HSE06 predicts that SnTi3O7 in P21/m, #11 has a net spin moment of 0.00 Bohr magnetons per atom.
r²SCAN+rVV10 gives RhPtSb in Pnma an E_form of -0.31 eV atom⁻¹.